Computed values

α-cristobalite SiO2(101) with 4.9 single silanols per nm², band of the O-H stretch of OH bonded to Si (3 modes per cell) at the reacting site before the step O-H* + MoOCl4 → O-MoOCl3* + HCl, 1.6 nm² cell / r²SCAN+rVV10 (remark: such values missed their lab check in r2SCAN+rVV10) / harmonic band position averaged over modes with intensities as weights: 3773 1/cm / band position with Morse anharmonic correction: 3582 1/cm / ν̃_harm with H replaced by ²H: 2748 1/cm
otherwise H-passivated Si(001)-(2×1) surface, band of the bend of SiH bonded to Cl and two Si (the lower in wavenumber of 2 such; one mode per cell) at the reacting site before the step Cl* + H* → HCl(g) (with one atom from each of two neighbouring top atoms that aren't dimerised (SiH-Cl and GeH-H); each site atom also has an outer H), simulation cell of 2.4 nm² / GGA-PBEsol / ν̃_harm: 611 1/cm